Calculated properties

non-crystalline In-Zn oxide of metal composition In:Zn = 1:2, Zn atom (bonded to 4 O at 1.99 to 2.04 Å), pristine, quenched model 1 / LAK on r2SCAN geometries (remark: such values missed their lab check; a learned potential made the glass) / electric quadrupole interaction constant C_Q(⁶⁷Zn): -17.4 MHz
amorphous Si3N4 with 4.3×10¹⁴ cm⁻² NH2 and 4.3×10¹⁴ cm⁻² NH, HfCl4 adsorbed on a full inhibitor layer of trichloro(propyl)silane (bound by Si(nPr)Cl3 + H* → SiC3H7Cl2* + HCl; 2.6 per nm²), A = 1.16 nm², P = 10 Pa / transition-state theory on HSE06-D3(BJ)//r2SCAN+rVV10 (remark: not checked against measurements; one patch of a glass that a learned potential made; the slab has a lower form; with estimated vibrations) / base-10 logarithm of the equilibrium fractional coverage of the intact adsorbate at 250 °C, without reactions: -7.3
N_O defect in a-In-Ga-O (In/Ga = 2/1), O site with Ga–O = 1.83 Å and In–O = 2.03, 2.11 Å before defect formation / DD-PBE0 (remark: a learned potential made the glass; not checked against measurements, and a related check on crystals missed; a single hole may be bound too weakly; one site in one model) / (0/+) thermodynamic transition level below the conduction band edge: 0.85 eV / (−/0) thermodynamic transition level below the conduction band edge: 0.74 eV / (0/+) thermodynamic transition level above the valence band edge: 2.46 eV / (−/0) thermodynamic transition level above the valence band edge: 2.57 eV
MoSi2 (space group I4/mmm), Zn migration by the vacancy mechanism, on Si's site, paired with a vacancy of Si, rich limits set by the pure elements or spontaneous vacancies, ignoring other compounds / optB86b-vdW on r2SCAN geometries (remark: the same calculation in r2SCAN missed its lab check; may not be converged with the cell's size; diffusion in real samples may be far faster) / Q with thermal equilibrium vacancies (Mo-rich limit): 2.42 eV / Q with thermal equilibrium vacancies (Si-rich limit): 3.10 eV
InGaZnO4 in a low-density amorphous state at 5.53 g/cm³, O atom (bonded to 2 Ga and 1 Zn; 3.62 Å from the defect) at an O vacancy (charge +2; the missing O was bonded to 2 Ga and 2 Zn; nearest metals Zn at 2.1 Å, Ga at 2.3 Å, Ga at 2.4 Å, Zn at 2.4 Å and Ga at 2.9 Å) / DFT-r2SCAN (remark: not checked against measurements; a learned potential made the glass; without the cell's charged background, about 0.2 eV higher per unit of positive charge; with the core hole its sign may differ) / O 1s BE shift (initial state only) vs. mean O BE of the defect-free film: 0.69 eV / initial-state oxygen 1s core-electron binding energy minus that of the same atom without the defect: 0.17 eV
bare alpha-Al2O3 (0001), surface Al atom (bonded to 3 O, and to 2 Cl of the adsorbate; 0.5 Å above the adsorbate-free surface's top heavy atom) beside reacted Si2Cl6 (split into Cl5Si2 (on Al and O) and Cl (on Al)), adsorbate coverage of 0.73 per nm² / PBEsol ΔSCF on r2SCAN+rVV10 geometries (remark: its lab check passed, but had no case like this; other products may be lower) / binding energy offset of the aluminum 2p3/2 photoemission peak from the substrate's own peak: 0.62 eV
gas-phase dissociation HfCl2(OtBu)⁺ → HfCl(OtBu) + Cl⁺ / ωB97M-V//ωB97X-D3(BJ) (remark: not checked against measurements; the spin-orbit correction may lower a closed shell slightly too much) / dissociation energy D_0: 11.10 eV
V_O near the a-Al2O3/β-Ga2O3(-201) interface, 1.4 Å into the amorphous Al2O3 from interface 1, total charge 0, reaction: the O vacancy + H2 → 2 H on its cations / DFT-r2SCAN (remark: one path at one site in one model; only H's modes are counted, with one too many at the saddle; not checked against measurements) / change in forward barrier height due to zero-point energy, for hydrogen: -0.100 eV / zero-point correction to the forward migration or reaction barrier for ²H: -0.071 eV / ΔZPE of the reverse barrier with hydrogen: -0.159 eV / zero-point contribution to the barrier of the back reaction with deuterium: -0.113 eV / ΔZPE of reaction for H: 0.059 eV / ZPE correction to the reaction energy (D): 0.042 eV
Pca2_1 HfO2:Si with 6.25% Si on the cation sublattice and 1.56% uncompensated O vacancies on the O sublattice, zero stress, single Hf30Si2O63 SQS, homogeneous polarization switching via the tetragonal phase / DFT-r2SCAN (remark: the same calculation in r2SCAN+rVV10 missed its lab check; the tetragonal structure is distorted; real films switch at far lower fields) / forward intrinsic coercive field (maximum-slope estimate from the switching path): 12.3 MV/cm / homogeneous-switching coercive field from the path's steepest slope, backward: 25.4 MV/cm
non-crystalline Ga-Zn oxide of metal composition Ga:Zn = 1:5, O atom (bonded to 1 Ga and 2 Zn; 3.43 Å from the defect) at interstitial H (charge -1; as a hydroxyl; nearest metals Zn at 2.2 Å, Ga at 2.3 Å, Zn at 2.5 Å, Zn at 2.6 Å and Zn at 2.7 Å) / LAK on r2SCAN geometries (remark: such values missed their lab check; a learned potential made the glass; metals trap two of the electrons, and in HSE06 such forms are almost never as stable as charge +1; includes a lasting rearrangement of the glass) / ¹⁷O NMR quadrupolar coupling parameter C_Q: 3.66 MHz
a-SiO2 on a-InGaZnO4 (model 2), O atom (bonded to 2 Zn at 1.87 to 1.89 Å and 1 In at 2.07 Å; 1.2 Å into the amorphous InGaZnO4 from the interface) in a stack / DFT-HSE06 (remark: one small model of the interface) / q_IAO(O) in the ground state: -1.17 e
the reaction CH2CHCH* → C2H2* + CH2* on Si-terminated MnP-type RhSi(011) (axes b < a < c) / harmonic transition-state theory on optB88-vdW//rev-vdW-DF2 (remark: the same calculation in rev-vdW-DF2 missed its lab check on barriers) / log10 of the rate constant of the forward reaction in s⁻¹ at 200 °C: -4.8 / log10 of the rate constant of the forward reaction in s⁻¹ at 300 °C: -1.7 / log10 of the rate constant of the forward reaction in s⁻¹ at 400 °C: 0.5 / 300 °C reverse rate constant per site at unit coverages, log10(k/s⁻¹): 3.7
splitting of surface-bound NH3 into surface-bound NH2 and H on the molybdenum (110) surface already carrying 2.3 cyclopentadienyl ligands per square nanometer, surface cell area 1.75 nm² / optB88-vdW//rev-vdW-DF2 (remark: the same calculation in rev-vdW-DF2 missed its lab check on clean surfaces' barriers; any barrier to entering the layer is left out) / transition-state energy referenced to the vapor-phase reactant: -0.19 eV
a-InGaZnO (In:Ga:Zn = 1:3:6), O atom (bonded to 4 Zn; 2.90 Å from the defect) at an O vacancy (charge 0; the missing O was bonded to 2 Ga and 1 Zn; nearest metals Ga at 1.3 Å, Ga at 1.3 Å, Zn at 3.0 Å, Zn at 3.0 Å and Zn at 3.5 Å) / DFT-r2SCAN (remark: such values missed their lab check; a learned potential made the glass; includes a lasting rearrangement of the glass; the sign means little, as η is near 1) / ¹⁷O NMR quadrupolar coupling parameter C_Q: 3.46 MHz / EFG tensor asymmetry: 1
SnF4(001), reaction Sn(SCH3)3* + F* → Sn vacancy + SnF(SCH3)3(g) at a top Sn atom (originally bonded to 6 F), 1.65 nm² cell / rev-vdW-DF2//r2SCAN+rVV10 (remark: not checked against measurements; a state may be metastable) / energy change on desorption of the etch product: 3.03 eV
gaseous Zr(OMe)3(OiPr) / PBE0-D3(BJ) / dipole moment: 0.20 D / ε_HOMO: -7.47 eV / calculated ε_LUMO − ε_HOMO: 7.19 eV / zero-point energy (ZPE): 581.6 kJ mol⁻¹ / standard-state entropy at 298 K: 591 J/(mol K) / ω of the strongest IR band (harmonic): 1214 1/cm
tetragonal (P42/nmc) Hf0.5Zr0.5O2 with Fe on 6.25% of the cation sites and compensating vacancies on 1.56% of the O sites, stress-free, one quasi-random Hf15Zr15Fe2O63 cell / DFT (LDA) (remark: the same calculation in r2SCAN+rVV10 missed its lab check; the cell is held, and may deform if free; linear only in small fields; functionals disagree widely) / ε_r^S (static, mean): 48.8 / smallest principal value of ε_r^S (static): 21.3 / intermediate principal static dielectric constant (strain-clamped): 58.8 / greatest principal value of the static relative permittivity tensor at zero strain change: 66.2
the gas-phase dissociative ionization e⁻ + SnMe2(NH2)2 → SnMe2(NH2)⁺ + NH2 + 2 e⁻ / r2SCAN-D4//ωB97X-D3(BJ) (remark: not checked against measurements) / thermochemical threshold at 0 K: 9.23 eV
a-InGaZnO (In:Ga:Zn = 10:1:1), Ga atom (bonded to 5 O at 1.89 to 2.04 Å), pristine, quenched model 3 / r2SCAN with semicore states (remark: such values missed their lab check; a learned potential made the glass) / ⁷¹Ga quadrupolar coupling constant C_Q: -10.3 MHz
gaseous IrO, name: iridium monoxide / B2GP-PLYP-D3(BJ)//ωB97X-D3(BJ) (remark: the doublet is spin-contaminated, so the true gap may differ much; a ground state's spin is unsure) / electronic energy difference E(doublet) − E(quartet): 0.39 eV
rutile TiO2 with 2 Ti replaced by In and 1 oxygen vacancy in a supercell of 8 formula units, minimum-energy arrangement among those tried, cell and ions relaxed to zero stress, Imm2, a ≤ b along the undistorted rutile axes / DFT-PBEsol (remark: the same calculation in r2SCAN+rVV10 missed its lab check; undoped rutile TiO2 comes out much too soft) / soft-mode frequency (E ∥ a): 103 1/cm / frequency of the soft mode polarized along b: 103 1/cm / frequency of the c-polarised soft phonon: 141 1/cm / soft-mode share of the a-axis lattice permittivity: 0.11 / ratio of the soft-mode dielectric strength to the ionic permittivity along b: 0.11 / soft-mode share of the c-axis lattice permittivity: 0.13
H at an interstitial site in amorphous In-Ga oxide (In:Ga = 1:2 at. ratio), 32 sampled electron trap sites, E_F at the CBM / DD-PBE0 (remark: a learned potential made the glass) / site fraction with stable q = +1: 75 % / site fraction with stable q = -1: 25 %
gaseous HfO(OH)2, name: dihydroxooxohafnium / PBE0-D3(BJ)//ωB97X-D3(BJ) (remark: not checked against measurements) / vertical ionisation energy (VIE): 10.09 eV / IE_ad: 9.01 eV / VEA: 1.29 eV / electron affinity E(optimized neutral) − E(optimized anion): 1.40 eV / vertical detachment energy of the anion: 1.53 eV
non-crystalline SiO2 carrying 4.1 Si-CH3 terminations per nm² of surface, Cl atom (bonded to Zr; Cl-Zr 2.41 Å; one of 2 alike) of intact adsorbed ZrCl4, adsorbate coverage of 0.69 per nm² / PBEsol ΔSCF on r2SCAN+rVV10 geometries (remark: its lab check passed, but had no case like this; one small patch, and a learned potential made the glass; at best metastable, as a reacted form is lower) / Cl 2p3/2 XPS binding energy referred to the vacuum level of the surface before adsorption and calibrated to a single measured peak: 203.20 eV
SrIn4 (space group I4/mmm), r2SCAN structure / r2SCAN with spin–orbit coupling + Boltzmann transport with a constant mean free path (remark: not checked against measurements) / orbital contribution to the transverse MR ratio (3-axis avg., B·λ = 100 T·nm): 5.6 % / orbital contribution to the transverse MR ratio (3-axis avg., B·λ = 1000 T·nm): 93 % / orbital magnetoresistance with field parallel to current (average of three axes, B times mean free path = 100 T nm): 2.9 % / orbital magnetoresistance with field parallel to current (average of three axes, B times mean free path = 1000 T nm): 36 %
gas-phase reaction CHCCHCCCHCHO → CHCCHCCCHCO + H / ωB97M(2)//PBE0-D3(BJ) (remark: not checked against measurements) / ΔH_rxn at 298 K: 303.4 kJ mol⁻¹
interstitial N at the Σ3 (112)[1-10] symmetric tilt grain boundary in CsCl-type NiAl, 1.24 solute atoms per nm² / r2SCAN + Landauer transport (remark: this method missed its lab check on pure metals' clean boundaries) / excess specific resistance relative to the clean boundary: 0.188 fΩ m² / specific resistance: 0.478 fΩ m² / average reflection probability R: 33.3 % / Landauer conductance per unit area: 0.6979 ×10¹⁵ S/m²
reactant complex of the gas-phase reaction Hf(CH3O)(MeCp)2(CH3) + Si(OH)(NH2)3 → Hf(OSi(NH2)3)(CH3O)(MeCp)2 + CH4, singlet; second reactant: a molecular model of a silanol on nitride; surface modeled: silicon nitride / ωB97X-D3(BJ) / d(H–C) for the bond formed by the reaction: 3.24 angstrom / bond order (Mayer) of the H–C bond formed on going from reactants to products: 0.00
tetragonal (P42/nmc) ZrO2 with Mn on 6.25% of the cation sites and compensating vacancies on 3.12% of the O sites, stress-free, one quasi-random Zr30Mn2O62 cell / r2SCAN+rVV10 (remark: this method missed its lab check) / ε_r^S (static, mean): 40.4 / smallest principal value of ε_r^S (static): 20.6 / intermediate principal static dielectric constant (strain-clamped): 48.7 / greatest principal value of the static relative permittivity tensor at zero strain change: 52.0
ZrO2 (polar orthorhombic, Pca2_1) co-doped with Y on 6.25% and Si on 3.12% of cation sites, with charge-compensating vacancies on 1.56% of the O sublattice, cell and ions relaxed to zero stress, single Zr29Y2SiO63 SQS cell, single-domain state, 1 along the long axis, 3 along P measured from the fluorite phase / DFT-PBEsol (remark: not checked against measurements) / C11: 318 GPa / C22: 355 GPa / C33: 355 GPa / C23: 123 GPa / C13: 110 GPa / C12: 131 GPa
amorphous Ga2O3, one H2 molecule, at one cell's bottleneck, in a ring of 5 Ga and 5 O atoms, centred 1.58 Å from the nearest atom of the undisturbed glass, closest contact H to O 1.95 Å / transition-state theory on r2SCAN+rVV10 (remark: not checked against measurements; a learned potential made the glass; bonds of the glass change; for the intact gas, which may also react with the glass; uncertain by an order of magnitude or more; a real film may be far more permeable) / common logarithm of that cell's permeation coefficient in mol/(m s Pa) for a dilute gas at 25 °C: -46.1 / common logarithm of that cell's permeation coefficient in mol/(m s Pa) for a dilute gas at 200 °C: -34.1 / common logarithm of that cell's permeation coefficient in mol/(m s Pa) for a dilute gas at 400 °C: -28.0
Si, substitutional fluorine, q = +1, F displaced from the lattice site after relaxation / DFT-HSE06 (remark: from a small supercell, whose images affect the defect strongly; rough, as it relaxed to another structure than r2SCAN's; that move may be an artifact of one k-point; rough, as its distortion may be an artifact of one k-point) / distance r(F–Si) to the nearest Si (counting atoms neighbouring F or its initial position): 1.66 angstrom / distance r(F–Si) to the 2nd nearest of the Si atoms adjacent to F or to its site before relaxation: 2.82 angstrom / F–Si distance (3rd to 4th nearest Si among the neighbors of F and of its initial site): 2.93 angstrom